Calculated properties

HSE06 predicts that tetragonal Zr-Pt-Ag compound ZrPt6Ag [#123] has an average DOS within approximately ±0.4 eV of the Fermi level of 0.633 states/eV per atom.
rVV10 gives a neutral Se vacancy (site 4 of 6) in HfPt3S2Se6 [Cm] (24-atom cell) (remark: doubtful: it relaxed to a cell whose proportions differ from the given one's by over 8%) an average DOS within approximately ±0.4 eV of the Fermi level of 0.307 states/eV per atom.
rSCAN gives a freestanding sheet of Ge2Te3 an average DOS within approximately ±0.4 eV of the Fermi level of 0.419 states/eV per atom.
r2SCAN+rVV10 gives a neutral Co-on-Hf antisite (8-fold site) in Hf3RhCo2 [P4/mmm] (24-atom cell) an average DOS within approximately ±0.4 eV of the Fermi level of 0.514 states/eV per atom, a spin polarisation near the Fermi level of 42.89 %, a net spin magnetization integrated over the cell of 11.77 μ_B and a maximum site-projected spin moment of 2.208 μ_B.
HSE06 gives a neutral Sb-on-Pd antisite (site 2 of 5) in Pd14InSb [P4/mmm] (32-atom cell) an average DOS within approximately ±0.4 eV of the Fermi level of 0.531 states/eV per atom.
HISS predicts that the As_{Ge} defect (site 1 of 2) in hexagonal nickel germanide (Ni2Ge) [#189] (1 in every 9 substituted) (remark: doubtful: it relaxed to a cell whose proportions differ from the given one's by over 8%) has an average DOS within approximately ±0.4 eV of the Fermi level of 0.156 states/eV per atom.
r2SCAN+SOC predicts that the As_{P}^0 defect in tetragonal CaNi4AsP2 [#123] (periodic cell with 32 atoms) has an average DOS within approximately ±0.4 eV of the Fermi level of 0.603 states/eV per atom.
r2SCAN gives the Na_{Ba} defect in tetragonal barium niobium oxide (Ba2Nb5O9) [#123] (1 in every 4 substituted) an average DOS within approximately ±0.4 eV of the Fermi level of 0.171 states/eV per atom.
TM predicts that tetragonal Sc-Cu-Ga compound ScCuGa2 [#123] has an average DOS within approximately ±0.4 eV of the Fermi level of 0.492 states/eV per atom.
r2SCAN-L predicts that hexagonal cobalt silicide (Co3Si) [#194] has an average DOS within approximately ±0.4 eV of the Fermi level of 1.248 states/eV per atom.
r2SCAN+rVV10 gives the Pb_{V} defect in orthorhombic VCl2I [#38] (1 in every 8 substituted) (remark: doubtful: the average over energy may be far from the value at the Fermi level itself, and can even change the other way) an average DOS within approximately ±0.4 eV of the Fermi level of 0.378 states/eV per atom.
PBEsol gives tetragonal thorium iridium silicide (ThIrSi3) [#107] (-2% biaxial strain in the (001) plane, indexed on the ordered cell) an average DOS within approximately ±0.4 eV of the Fermi level of 0.397 states/eV per atom.